Calculated properties

non-crystalline InGaZnO$_4$, O atom (bonded to 1 In and 2 Ga; 3.39 Å from the defect) at an O vacancy holding two H (charge +2; as one H on metal and a hydroxyl; the missing O was bonded to 3 In and 1 Zn; nearest metals Zn at 1.7 Å, In at 2.2 Å, In at 2.3 Å, In at 2.5 Å and Zn at 3.0 Å) by LAK on r2SCAN geometries (remark: such values missed their lab check; a learned potential made the glass) -> nuclear quadrupole coupling constant C_Q of ¹⁷O 4.36 MHz